Calculations on orthorhombic Sn4S3Te (space group Cmmm) (at 2 GPa) with HSE06 yield a calculated band gap of 0.00 eV. Calculations on triclinic NiAg2Cu2Ir2 (space group P1) (Cm order with 82% unlike pairs) with HSE06 yield a calculated band gap of 0.00 eV. With evGW@r2SCAN, we obtain for tetragonal Ag2PbSiO4 (space group I-4) (at 16 GPa) a calculated band gap of 2.18 eV. With PBEsol, we obtain for monoclinic Mg6Pd8SbAs (space group P2/m) (+1% biaxial strain in the (001) plane) a calculated band gap of 0.00 eV. Calculations on triclinic C34H26 (space group P-1) (at 0.5 GPa) with HSE06+D3(BJ) yield a calculated band gap of 2.26 eV. With LDA, we obtain for tetragonal AsH4Br (space group P4/nmm) a calculated band gap of 3.72 eV. With PBEsol, we obtain for Cr2Ga (space group I4/mcm) a calculated band gap of 0.00 eV. With PBEsol, we obtain for hexagonal ScTiPt (space group P-62m) a calculated band gap of 0.00 eV. With HSE06, we obtain for tetragonal Cd2Zn3Se5 (space group I-4m2) (+3.6% biaxial strain in the (001) plane) a calculated band gap of 1.71 eV. Measurements on unstrained AlCuS2 (chalcopyrite, I-42d) find a band gap of 3.49 eV. Calculations on AlCuS2 (space group R-3m) (on the lattice of ScCuS2) with HSE06 yield a calculated band gap of 2.74 eV. Calculations on Pd2AsTe3 (space group P-3m1) with HSE06 yield a calculated band gap of 0.00 eV. With HSE06, we obtain for orthorhombic Bi2TeO6 (space group Cmce) (-1% biaxial strain in the (100) plane) a calculated band gap of 2.82 eV.